First-principles data

formula; space group; case; method; result
Li7Mn5O12; P2/m; -2% biaxial strain in the (100) plane; OFR2; "average DOS within approximately ±0.4 eV of the Fermi level 0.224 states/eV per atom; DOS spin polarization near EF -99.59 %; highest spin magnetic moment among all atomic sites 2.308 μ_B"
KLi3H4Se4; P2; -; HSE06; average nearest-neighbor distance at the 14-coordinate K site 3.376 angstrom